Relaxed structures from a DFT study of interstitial Ni at the Ga core of the 30° Shockley partial in GaP (F-43m)

They can include metastable forms and reference structures, such as a clean host or a free molecule. Learned potentials proposed many of the starting structures, and made any amorphous part.

The defect in the dipole's cell (Ga288NiP288, charge +2, net moment 2 μB), relaxed in r2SCAN:
577
Lattice="20.6184 -18.908 0.9328 19.5518 18.908 -0.8187 0 0 15.4207" pbc="T T T"
P 12.016 9.039 -0.341
Ga 27.619 9.834 -0.275
P 16.534 5.894 -0.174
Ga 25.434 6.681 -0.19
P 18.74 9.033 -0.156
P 25.41 9.034 -0.198
Ga 14.262 9.813 -0.224
Ga 20.967 9.815 -0.15
P 14.289 12.184 -0.201
P 21.069 2.743 -0.063
Ga 16.598 3.537 -0.109
Ga 23.279 3.536 -0.086
P 23.221 5.891 -0.142
Ga 18.764 6.673 -0.142
P 20.969 12.175 -0.119
Ga 16.533 12.966 -0.13
Ga 23.19 12.96 -0.145
P 23.212 15.319 -0.075
Ga 21.179 0.387 0.049
P 16.591 15.332 -0.049
Ga 18.836 16.134 -0.025
P 12.473 -0.443 0.141
Ga 14.628 0.395 0.054
Ga 25.816 -2.747 0.224
Ga 12.495 -2.808 0.277
P 28.168 -6.672 0.391
Ga 10.316 -6.056 0.45
P 30.406 -3.427 0.35
Ga 30.413 -5.872 0.502
P 10.347 -3.743 0.456
P 8.07 -6.735 0.57
Ga 5.864 -2.79 0.686
Ga 32.849 -2.753 0.834
P 5.904 -0.413 0.82
Ga 3.756 0.423 0.924
P 39.619 -0.404 1.049
Ni 30.809 -1.333 1.102
Ga 37.415 0.404 1.102
P 32.873 -0.38 1.172
P 4.059 2.771 1.153
Ga 6.33 3.538 1.218
P 6.385 5.901 1.319
Ga 33.176 3.624 1.434
P 33.204 5.965 1.472
Ga 8.639 6.652 1.502
P 9.213 -0.602 1.615
P 10.986 2.694 1.625
P 30.958 2.908 1.612
Ga 28.755 6.739 1.615
P 28.745 9.081 1.632
Ga 10.894 9.842 1.563
Ga 13.214 3.526 1.734
P 13.162 5.888 1.66
P 26.559 5.908 1.729
Ga 15.401 6.672 1.739
P 15.387 9.036 1.717
Ga 24.299 9.815 1.738
P 17.725 2.746 1.843
P 24.404 2.75 1.845
Ga 26.603 3.552 1.789
P 19.884 5.889 1.794
Ga 22.105 6.674 1.787
P 22.079 9.031 1.774
Ga 17.623 9.817 1.768
P 17.638 12.181 1.8
P 24.295 12.171 1.765
Ga 19.87 12.969 1.818
P 28.857 -0.425 1.872
Ga 24.527 0.396 1.948
Ga 19.946 3.531 1.853
P 19.918 15.331 1.896
Ga 22.146 16.13 1.879
P 15.654 -0.4 2.035
P 22.325 -0.404 1.98
Ga 11.305 0.371 1.994
Ga 17.864 0.392 1.994
P 18.005 -16.139 2.112
Ga 20.236 -15.342 2.083
P 20.236 -3.544 2.109
Ga 15.78 -2.757 2.133
Ga 22.456 -2.76 2.113
P 20.296 -12.983 2.161
Ga 15.871 -12.172 2.217
Ga 22.529 -12.2 2.173
P 15.871 -9.82 2.242
P 22.549 -9.837 2.202
Ga 24.785 -9.063 2.248
Ga 18.093 -9.04 2.201
P 18.069 -6.683 2.186
P 24.775 -6.697 2.222
Ga 20.292 -5.902 2.173
P 13.575 -3.56 2.221
P 26.963 -3.559 2.193
Ga 13.614 -5.917 2.262
Ga 27.011 -5.925 2.297
Ga 9.19 -2.889 2.307
Ga 29.183 -2.787 2.344
P 29.279 -9.872 2.395
Ga 11.42 -9.067 2.37
P 11.406 -6.721 2.398
Ga 30.9 0.724 2.397
P 31.538 -6.674 2.461
Ga 6.957 -5.959 2.511
P 6.974 -3.608 2.561
Ga 7.212 0.389 2.628
Ga 33.798 -5.943 2.659
P 33.872 -3.579 2.768
Ga 36.125 -2.778 2.829
P 2.724 -0.408 2.854
Ga 0.527 0.405 2.905
P 36.291 -0.41 3.005
Ga 34.103 0.405 3.127
P 7.499 2.707 3.133
P 34.246 2.778 3.325
Ga 32.102 6.737 3.422
Ga 9.779 3.439 3.478
P 9.774 5.83 3.46
P 29.862 6.036 3.544
P 12.016 9.036 3.517
Ga 29.886 3.724 3.563
Ga 12.012 6.654 3.563
Ga 14.261 9.811 3.636
Ga 27.632 9.839 3.578
P 14.351 2.74 3.703
P 27.737 2.767 3.705
Ga 16.587 3.527 3.749
P 16.528 5.887 3.682
P 23.23 5.893 3.712
Ga 18.759 6.671 3.714
Ga 25.443 6.689 3.661
P 18.74 9.033 3.698
P 25.417 9.043 3.655
Ga 20.968 9.819 3.704
P 14.286 12.18 3.665
P 20.98 12.182 3.734
Ga 16.527 12.965 3.731
Ga 23.205 12.971 3.708
P 21.077 2.745 3.79
Ga 23.286 3.536 3.768
P 16.587 15.33 3.821
P 23.256 15.335 3.777
Ga 18.824 16.13 3.838
P 19.01 -0.401 3.914
P 25.635 -0.406 3.899
Ga 14.475 0.39 3.932
Ga 21.214 0.39 3.899
Ga 27.829 0.397 3.882
P 21.33 -16.138 4.004
Ga 23.572 -15.342 4.018
Ga 19.117 -2.757 4.028
P 12.232 -0.418 4.038
Ga 16.913 -15.335 4.059
P 16.964 -12.975 4.129
P 23.64 -12.983 4.104
Ga 19.19 -12.189 4.097
P 19.202 -9.829 4.126
Ga 21.43 -9.048 4.126
P 21.414 -6.687 4.109
Ga 16.957 -5.902 4.116
Ga 23.644 -5.912 4.136
P 23.594 -3.55 4.06
P 16.905 -3.546 4.057
Ga 12.441 -2.771 4.136
Ga 25.82 -2.758 4.101
Ga 25.883 -12.208 4.17
P 25.914 -9.84 4.189
Ga 14.764 -9.043 4.182
P 14.741 -6.691 4.174
P 12.55 -9.834 4.265
Ga 28.157 -9.065 4.298
P 28.168 -6.683 4.251
Ga 10.261 -5.898 4.314
P 10.222 -3.509 4.325
P 30.443 -3.486 4.286
P 8.062 -6.717 4.426
Ga 30.41 -5.877 4.361
Ga 5.935 -2.79 4.535
P 6.181 -0.423 4.63
Ga 32.729 -2.744 4.671
Ga 3.934 0.396 4.745
P 39.567 -0.407 4.917
Ga 30.996 0.644 4.854
Ga 37.371 0.406 4.977
P 4.088 2.758 4.997
P 33.044 -0.414 5.066
Ga 6.347 3.526 5.058
P 6.394 5.893 5.163
Ga 33.194 3.637 5.279
P 33.213 5.975 5.332
P 30.993 2.902 5.448
Ga 8.643 6.651 5.35
Ga 10.895 9.84 5.421
P 10.943 2.67 5.505
P 13.15 5.871 5.52
Ga 28.752 6.749 5.496
P 28.743 9.087 5.497
Ga 13.193 3.502 5.598
Ga 26.604 3.555 5.621
P 19.885 5.889 5.647
P 26.557 5.911 5.583
Ga 15.393 6.661 5.595
Ga 22.106 6.673 5.637
P 15.385 9.026 5.572
P 22.078 9.029 5.628
Ga 17.621 9.812 5.622
Ga 24.297 9.812 5.592
P 24.289 12.166 5.625
P 17.729 2.746 5.693
P 24.405 2.748 5.7
Ga 19.949 3.532 5.704
P 17.641 12.176 5.653
Ga 19.872 12.967 5.67
P 19.927 15.33 5.744
Ga 22.154 16.136 5.721
P 15.673 -0.404 5.83
P 22.322 -0.405 5.847
P 29.066 -0.359 5.778
Ga 17.876 0.392 5.813
Ga 24.526 0.392 5.823
Ga 20.229 -15.339 5.941
P 17.998 -16.138 5.971
P 20.293 -12.979 6.017
Ga 22.526 -12.191 6.03
P 18.07 -6.681 6.047
Ga 20.293 -5.901 6.031
P 13.577 -3.564 6.043
P 20.236 -3.543 5.968
Ga 15.781 -2.761 5.972
Ga 22.457 -2.761 5.971
Ga 11.175 0.362 6.043
Ga 15.878 -12.166 6.073
P 15.874 -9.815 6.103
P 22.551 -9.83 6.057
Ga 24.788 -9.053 6.105
Ga 18.095 -9.037 6.059
P 24.784 -6.686 6.078
Ga 13.619 -5.921 6.101
P 26.993 -3.528 6.058
Ga 29.226 -2.706 6.122
P 29.281 -9.875 6.249
Ga 11.421 -9.069 6.192
P 11.409 -6.724 6.189
Ga 27.02 -5.9 6.15
P 31.536 -6.685 6.316
Ga 6.951 -5.97 6.378
Ga 9.158 -2.887 6.375
Ga 33.786 -5.926 6.516
P 6.95 -3.624 6.454
P 33.833 -3.556 6.605
P 2.756 -0.401 6.645
Ga 36.097 -2.771 6.687
Ga 0.553 0.406 6.714
Ga 7.08 0.407 6.681
P 36.279 -0.405 6.91
Ga 34.092 0.438 7.011
P 7.461 2.735 7.01
P 9.154 -0.596 7.06
P 34.247 2.795 7.183
Ga 9.756 3.458 7.348
P 9.766 5.841 7.319
Ga 32.094 6.747 7.276
Ga 29.883 3.623 7.393
P 29.877 5.97 7.396
Ga 12.01 6.655 7.42
P 12.017 9.034 7.372
Ga 27.619 9.836 7.436
P 16.534 5.893 7.537
Ga 25.434 6.682 7.515
P 25.41 9.035 7.51
Ga 14.262 9.813 7.487
P 14.289 12.182 7.511
P 14.373 2.74 7.556
P 21.07 2.743 7.644
P 27.712 2.784 7.557
Ga 16.597 3.537 7.601
Ga 23.281 3.535 7.619
P 23.222 5.89 7.566
Ga 18.764 6.674 7.567
P 18.74 9.032 7.554
Ga 20.967 9.816 7.559
P 20.97 12.175 7.591
Ga 16.532 12.964 7.582
Ga 23.19 12.96 7.564
P 23.213 15.319 7.635
Ga 27.882 0.439 7.661
P 16.593 15.328 7.663
Ga 18.838 16.132 7.688
P 21.34 -16.138 7.85
P 18.971 -0.399 7.772
P 25.681 -0.395 7.751
Ga 14.627 0.396 7.763
Ga 21.184 0.387 7.755
Ga 16.918 -15.332 7.92
Ga 23.582 -15.345 7.862
P 16.887 -3.541 7.913
P 23.598 -3.544 7.916
Ga 19.103 -2.755 7.881
Ga 25.824 -2.753 7.945
P 12.472 -0.442 7.851
P 16.967 -12.973 7.986
P 23.644 -12.984 7.95
Ga 19.192 -12.188 7.954
Ga 25.889 -12.215 8.018
P 19.205 -9.828 7.982
P 25.916 -9.844 8.042
Ga 14.753 -9.039 8.038
Ga 21.433 -9.046 7.983
P 14.726 -6.684 8.032
P 21.418 -6.686 7.964
Ga 16.946 -5.899 7.972
Ga 23.647 -5.906 7.989
Ga 12.494 -2.807 7.987
P 12.529 -9.812 8.122
Ga 28.158 -9.063 8.15
P 28.167 -6.68 8.103
P 30.428 -3.464 8.114
Ga 10.316 -6.055 8.16
Ga 30.405 -5.86 8.202
P 10.347 -3.742 8.166
P 8.07 -6.734 8.281
Ga 5.865 -2.79 8.396
Ga 32.697 -2.738 8.525
P 5.903 -0.413 8.53
Ga 3.755 0.424 8.633
P 39.64 -0.407 8.764
Ga 37.444 0.402 8.818
P 32.905 -0.377 8.899
P 4.058 2.771 8.862
Ga 6.329 3.538 8.928
P 6.384 5.901 9.029
Ga 33.196 3.633 9.141
P 33.208 5.971 9.182
Ga 8.639 6.652 9.212
P 9.212 -0.602 9.324
P 10.986 2.694 9.335
P 30.974 2.92 9.338
Ga 28.752 6.745 9.327
P 28.744 9.084 9.345
Ga 10.894 9.843 9.273
Ga 13.213 3.526 9.445
P 13.162 5.888 9.372
P 26.556 5.914 9.437
Ga 15.401 6.671 9.449
P 15.388 9.034 9.427
Ga 24.298 9.816 9.447
Ga 26.595 3.56 9.487
P 19.884 5.889 9.503
Ga 22.104 6.674 9.494
P 22.079 9.031 9.483
Ga 17.623 9.816 9.479
P 17.639 12.179 9.51
P 24.294 12.171 9.475
Ga 19.871 12.967 9.529
P 17.724 2.746 9.551
P 24.399 2.751 9.552
Ga 19.945 3.531 9.56
P 19.92 15.329 9.607
Ga 22.148 16.13 9.591
P 15.653 -0.4 9.743
P 22.322 -0.404 9.686
P 28.92 -0.392 9.659
Ga 11.305 0.371 9.705
Ga 17.863 0.392 9.701
Ga 24.524 0.395 9.652
Ga 30.975 0.644 9.729
P 18.016 -16.139 9.823
Ga 20.242 -15.34 9.794
P 20.232 -3.544 9.817
Ga 15.779 -2.757 9.843
Ga 22.451 -2.76 9.819
P 20.299 -12.981 9.871
Ga 15.876 -12.169 9.927
Ga 22.532 -12.197 9.884
P 22.552 -9.835 9.912
Ga 18.094 -9.039 9.911
P 18.069 -6.682 9.897
P 24.779 -6.691 9.932
Ga 20.292 -5.902 9.882
P 13.575 -3.559 9.931
P 26.975 -3.538 9.911
P 15.872 -9.818 9.953
Ga 24.787 -9.057 9.957
Ga 13.614 -5.917 9.972
Ga 27.013 -5.907 10.002
Ga 9.191 -2.889 10.017
Ga 29.21 -2.737 9.965
P 29.279 -9.873 10.105
Ga 11.419 -9.065 10.081
P 11.406 -6.719 10.109
P 31.534 -6.68 10.161
Ga 6.957 -5.958 10.222
P 6.975 -3.607 10.271
Ga 7.211 0.389 10.338
Ga 33.787 -5.93 10.359
P 33.841 -3.561 10.438
Ga 36.108 -2.782 10.528
P 2.731 -0.409 10.568
Ga 0.537 0.405 10.621
P 36.328 -0.418 10.724
Ga 34.155 0.4 10.796
P 7.499 2.708 10.844
P 34.261 2.772 11.027
Ga 32.101 6.734 11.131
Ga 9.78 3.439 11.189
P 9.774 5.83 11.171
P 12.015 9.039 11.228
Ga 29.856 3.71 11.26
P 29.861 6.026 11.252
Ga 12.012 6.656 11.275
Ga 14.26 9.814 11.342
Ga 27.63 9.842 11.29
P 14.351 2.74 11.414
P 27.708 2.779 11.413
P 16.529 5.886 11.393
P 23.226 5.895 11.421
Ga 18.76 6.67 11.424
Ga 25.438 6.693 11.369
P 18.741 9.032 11.409
P 25.415 9.046 11.365
Ga 20.969 9.818 11.415
P 14.283 12.184 11.364
P 20.98 12.18 11.445
Ga 16.527 12.963 11.439
Ga 23.205 12.97 11.419
P 21.072 2.745 11.498
Ga 16.588 3.527 11.46
Ga 23.279 3.539 11.473
P 16.582 15.328 11.521
P 23.257 15.334 11.488
Ga 18.823 16.129 11.545
P 19.003 -0.402 11.622
P 25.602 -0.404 11.615
Ga 14.476 0.39 11.642
Ga 21.205 0.39 11.603
Ga 27.775 0.416 11.554
P 21.334 -16.138 11.716
Ga 23.575 -15.342 11.73
Ga 19.114 -2.759 11.737
P 12.232 -0.418 11.749
Ga 16.925 -15.335 11.768
P 16.967 -12.976 11.839
P 23.641 -12.982 11.815
Ga 19.192 -12.189 11.807
P 19.202 -9.829 11.836
Ga 21.43 -9.049 11.836
P 21.412 -6.688 11.819
Ga 16.955 -5.904 11.826
Ga 23.641 -5.912 11.843
P 23.581 -3.551 11.769
P 16.902 -3.547 11.767
Ga 12.441 -2.771 11.847
Ga 25.802 -2.758 11.795
Ga 25.884 -12.206 11.879
P 25.914 -9.838 11.899
Ga 14.762 -9.044 11.892
P 14.74 -6.693 11.884
P 30.431 -3.468 11.95
P 12.547 -9.837 11.976
Ga 28.157 -9.061 12.005
P 28.167 -6.678 11.956
Ga 10.261 -5.897 12.024
Ga 30.405 -5.862 12.049
P 10.223 -3.508 12.036
P 8.062 -6.715 12.137
Ga 5.936 -2.79 12.246
P 6.183 -0.423 12.342
Ga 32.708 -2.759 12.353
Ga 3.938 0.396 12.458
P 39.575 -0.409 12.633
Ga 30.96 0.64 12.639
P 33.01 -0.413 12.702
Ga 37.383 0.406 12.692
P 4.089 2.758 12.709
Ga 6.348 3.527 12.769
P 6.395 5.895 12.873
Ga 33.202 3.627 12.976
P 33.209 5.967 13.039
P 30.985 2.901 13.135
Ga 8.644 6.652 13.06
Ga 10.893 9.848 13.13
P 10.943 2.67 13.215
P 13.151 5.872 13.23
Ga 28.75 6.746 13.203
P 28.743 9.085 13.205
Ga 13.194 3.502 13.309
Ga 26.583 3.568 13.33
P 26.551 5.919 13.292
Ga 15.394 6.662 13.305
Ga 22.106 6.673 13.349
P 15.384 9.028 13.28
P 22.078 9.029 13.339
Ga 17.622 9.812 13.333
Ga 24.296 9.811 13.304
P 24.289 12.165 13.336
P 17.729 2.746 13.404
P 24.39 2.752 13.409
Ga 19.949 3.531 13.415
P 19.885 5.888 13.358
P 17.64 12.176 13.362
Ga 19.872 12.967 13.38
Ga 22.153 16.135 13.431
P 15.673 -0.405 13.541
P 29.008 -0.357 13.455
Ga 17.876 0.391 13.524
Ga 24.491 0.396 13.526
P 19.925 15.33 13.452
P 22.298 -0.407 13.556
P 18.001 -16.138 13.683
Ga 20.232 -15.338 13.653
P 20.294 -12.979 13.728
Ga 22.526 -12.191 13.74
Ga 20.29 -5.904 13.741
P 20.23 -3.546 13.68
Ga 15.781 -2.762 13.683
Ga 22.449 -2.762 13.68
Ga 15.876 -12.171 13.782
P 15.871 -9.819 13.813
P 22.55 -9.83 13.768
Ga 24.787 -9.054 13.814
Ga 18.093 -9.04 13.77
P 18.067 -6.683 13.757
P 24.782 -6.688 13.787
Ga 13.618 -5.922 13.812
P 13.577 -3.565 13.753
P 26.969 -3.531 13.754
Ga 29.191 -2.708 13.768
Ga 11.177 0.362 13.754
Ga 11.419 -9.071 13.903
P 11.408 -6.726 13.899
Ga 27.017 -5.901 13.853
P 29.281 -9.871 13.956
P 31.532 -6.666 14.017
Ga 6.951 -5.969 14.089
Ga 9.159 -2.886 14.086
Ga 33.79 -5.934 14.219
P 6.95 -3.623 14.165
P 33.838 -3.562 14.286
Ga 36.105 -2.77 14.387
P 2.757 -0.401 14.358
Ga 0.554 0.405 14.429
Ga 7.082 0.407 14.393
P 36.246 -0.402 14.603
Ga 34.042 0.434 14.693
P 7.462 2.735 14.721
P 9.156 -0.596 14.771
P 34.233 2.789 14.892
P 9.766 5.843 15.028
Ga 32.092 6.74 14.986
Ga 9.757 3.459 15.058
Ga 29.87 3.61 15.103
P 29.875 5.959 15.099
Ga 12.01 6.657 15.129
Ga 27.83 0.451 15.341
P 14.374 2.74 15.267
P 27.695 2.791 15.257
P 25.645 -0.394 15.446
P 18.968 -0.4 15.486
P 21.34 -16.138 15.563
Ga 16.91 -15.336 15.628
Ga 23.582 -15.344 15.574
P 16.886 -3.542 15.625
P 23.594 -3.546 15.626
Ga 19.102 -2.756 15.594
P 16.962 -12.977 15.696
P 23.645 -12.983 15.661
Ga 19.189 -12.191 15.664
Ga 25.891 -12.214 15.728
P 19.203 -9.831 15.692
Ga 14.751 -9.042 15.748
Ga 21.432 -9.049 15.693
P 14.725 -6.687 15.742
P 21.417 -6.687 15.674
Ga 16.945 -5.901 15.683
Ga 23.646 -5.909 15.699
P 12.528 -9.818 15.831
P 25.918 -9.841 15.752
Ga 28.162 -9.063 15.859
